First-principles data

- P$\bar{6}$m2 WC(10$\bar{1}$0)/P6$_3$/mmc MnBi(10$\bar{1}$0) stack: r²SCAN+rVV10 interfacial work of separation 1.59 J m-2, shortest film–substrate distance 2.01 Å, ΔΦ (WC relative to MnBi) 0.97 eV